DFT results

We ran DFT (PBEsol) on monoclinic RuRhCrFeP₄ [Pm] and found that its energy of mixing from RuRhFe2P4 and RuRhCr2P4 in the Pm structure is 8.479 meV/atom, its Poisson's ratio (Hill average) is 0.287, its longitudinal speed of sound in a polycrystal is 7.019 km/s, its transverse speed of sound in a polycrystal is 3.834 km/s and its elastic Debye temperature is 551.5 K.